Computed values

When CoIr2Te6 (No. 12) is calculated with DFT (r2SCAN), the shear modulus is 50 GPa and the Young's modulus is 125 GPa.
We ran DFT (r2SCAN) on PrNiB4 (I4/mmm) and found that its shear modulus is 150 GPa and its Young's modulus is 356 GPa.
When AsHgO3 (No. 162) is calculated with DFT (r2SCAN), the shear modulus is 32 GPa and the Young's modulus is 86 GPa.
We ran DFT (r2SCAN) on AlMn5 (No. 10) and found that its shear modulus is 70 GPa and its Young's modulus is 160 GPa.
When AuLaS2 (No. 58) is calculated with DFT (r2SCAN), the shear modulus is 18 GPa and the Young's modulus is 49 GPa.
When ordered Cd0.25Zn0.75Te (No. 121) is calculated with DFT (r2SCAN), the shear modulus is 22 GPa and the Young's modulus is 56 GPa.
We ran r2SCAN+rVV10 on Hf3Rb2Te6 (No. 12) and found that its shear modulus is 19 GPa and its Young's modulus is 48 GPa.
We ran r2SCAN+U on Lu2Mo4O15 (P-1) and found that its shear modulus is 37 GPa and its Young's modulus is 93 GPa.